DFT results

polar orthorhombic HfO$_2$ (Pca2$_1$), Si$_{\mathrm{Hf}}$-O$_{\mathrm{i}}$ pair, charge -1, spin 1/2, about C1 symmetry, nucleus: Hf with 7 O at 2.03 to 2.21 Å, 3.42 Å from the atom with the most spin; DD-PBE0 on HSE06 geometries (remark: this charge is never the stable one; the electron may be partly the host's own; the isotropic part lacks core polarization); isotropic hyperfine coupling constant of ¹⁷⁷Hf: -8.71 MHz; ¹⁷⁷Hf dipolar HFC A$_{dip}$ (A∥ = A$_{iso}$ + 2A_dip): 1.32 MHz